Simulation summary

crystal, case, method, remark, result
gas-phase reaction MoOCl4 + cyclo[OSiH2OSiH2] → MoO(OSiH2OSiH2Cl)Cl3, second reactant: a molecular model of a siloxane ring of two Si; surface modeled: silica, transition-state theory with Eckart tunneling on PW6B95-D3(BJ)//ωB97X-D3(BJ), "not checked against measurements; overstated, as the saddle lies below the reactants", "log10 k at 100 °C (high-pressure limit, k in cm³ molecule⁻¹ s⁻¹) -11.0; log10 k at 200 °C (high-pressure limit, k in cm³ molecule⁻¹ s⁻¹) -11.7; log10 k at 300 °C (high-pressure limit, k in cm³ molecule⁻¹ s⁻¹) -12.2; log10 k at 400 °C (high-pressure limit, k in cm³ molecule⁻¹ s⁻¹) -12.5"
gas-phase oxidative addition WCp2 + CH3OH → WH(CH3O)Cp2, -, transition-state theory with Eckart tunneling on r²SCAN-D4//ωB97X-D3(BJ), "the same calculation in ωB97M-V missed its lab check on rates; needs a change of spin, so may be far slower; may be far slower at low pressure; strong spin-orbit coupling is left out", decadic logarithm of the infinite-pressure rate coefficient in cm³ s⁻¹ molecule⁻¹ for the singlet route at 100 °C -16.4; decadic logarithm of the infinite-pressure rate coefficient in cm³ s⁻¹ molecule⁻¹ for the singlet route at 200 °C -16.2; decadic logarithm of the infinite-pressure rate coefficient in cm³ s⁻¹ molecule⁻¹ for the singlet route at 300 °C -16.0; decadic logarithm of the infinite-pressure rate coefficient in cm³ s⁻¹ molecule⁻¹ for the singlet route at 400 °C -15.8